{"formula": "EuCrO3", "sg": "Pnma", "case": "(001) surface, 8.0 Å film", "xc": "DFT-HSE06", "remark": "not the ground state; doubtful: it includes the strain energy of another functional's geometry", "surface energy γ [J m-2]": 1.47}
{"formula": "CoIr2Mo", "sg": "I4/mmm, #139", "xc": "SevenNet-0 (machine-learned potential)", "V/N [Å^3/atom]": 13.9}
{"formula": "CuNiCo (1 0 0)", "sg": "P4/nmm, #129", "case": "4.9-Å-thick slab", "xc": "DFT-r2SCAN", "net spin moment [Bohr magnetons per atom]": 0.85}
{"formula": "TaMo3C2N2", "sg": "P-6m2", "case": "P substituting for C, 1 in 8", "xc": "DFT-HSE06", "electronic density of states near the Fermi level (within about 0.4 eV) [states/eV per atom]": 0.172}